Calculated properties

Formula  Case  Theory  Remark  Minimum interfacial Ir-Ta distance [Å]
coincidence interface of Ir(111) with bcc Ta(110)  6:5 surface unit cells, twist angle 19.5°, in-plane strain in Ta of 0.8% and -1.3%  DFT-r2SCAN  an idealized interface  2.51